Calculated properties

Calculations on the reaction Hf(NMe2)4 → C8H23HfN4* + H* (by C-H scission, on the surface's metal atoms; Hf(NMe2)4 = tetrakis(dimethylamido)hafnium) at a full inhibitor layer of aniline (bound by aniline → C6H6N* + ½ H2; 3.5 per nm²), less one molecule per cell, on W(110), with half a layer of O in threefold hollows (2×1) (1.70 nm² cell, gas at 10 Pa) with transition-state theory on r²SCAN+rVV10 (remark: not checked against measurements; a product has no bond to the surface, and might desorb; with estimated vibrations) yield a base-10 logarithm of the reverse rate coefficient in s⁻¹ at 250 °C of 11.3.
Calculations on the reaction HfCl4 → HfCl3* + Cl* at a full inhibitor layer of aniline (bound by aniline → C6H6N* + ½ H2; 4.0 per nm²) on (2×2) oxygen-covered Ru(0001) surface (¼ ML in threefold hcp sites) (1.76 nm² supercell, gas pressure 10 Pa) with transition-state theory on optB88-vdW//r²SCAN+rVV10 (remark: not checked against measurements; an inhibitor lifts off the surface, over an unknown barrier; from a constrained structure, not a true saddle; includes a rearrangement of the surface; other bonds change too; the inhibitors move aside, over an unknown barrier; the top may be a constrained point on the way into the layer; with estimated vibrations) yield a base-10 logarithm of the reverse rate coefficient in s⁻¹ at 250 °C of 0.3.
Calculations on the reaction [C6H6N]* + MoOCl4 → Cl* + [C6H6N]MoOCl3 at a full inhibitor layer of aniline (bound by aniline → C6H6N* + ½ H2; 4.5 per nm²) on bare TiN(100) (1.78 nm² cell, gas at 10 Pa) with transition-state theory on r²SCAN+rVV10 (remark: not checked against measurements; each molecule is taken to wait as the bound ion; from a constrained structure, not a true saddle; other bonds change too; the top may be a constrained point on the way into the layer; with estimated vibrations) yield a base-10 logarithm of the reverse rate coefficient in s⁻¹ at 400 °C of 6.2 and a log10 of the reactive sticking probability at 400 °C of -2.4.
Calculations on the reaction C8H18O3P* + H2 → OctPO3H2 + H* at a full inhibitor layer of octylphosphonic acid (bound by OctPO3H2 → PC8H18O3* + ½ H2; 5.4 per nm²) on Cu(111) (clean surface) (1.48 nm² supercell, gas pressure 10 Pa) with transition-state theory on optB88-vdW//r²SCAN+rVV10 (remark: r2SCAN+rVV10 missed its lab check on layers' densities and losses; a higher saddle may lie on the way) yield a base-10 logarithm of the reverse rate coefficient in s⁻¹ at 250 °C of 8.5 and a log10 of the reactive sticking probability at 250 °C of -12.7.
With transition-state theory on ωB97M-V//r²SCAN+rVV10, we obtain for the reaction Hf(NEtMe)4 → HfC12H32N4(H)* (in which the surface's O-H bond parts, with what it took from the surface in brackets; Hf(NEtMe)4 = tetrakis(ethylmethylamido)hafnium) at a full inhibitor layer of trimethoxy(propyl)silane (bound by Si(nPr)(OMe)3 + H* → SiC5H13O2* + CH4O; 2.5 per nm²) on amorphous HfO2 with 6.7 OH per nm² (1.19 nm² cell, gas at 10 Pa) (remark: not checked against measurements; an unconfirmed saddle; one patch of a glass that a learned potential made; other bonds change too; with estimated vibrations) a base-10 logarithm of the reverse rate coefficient in s⁻¹ at 250 °C of 1.6.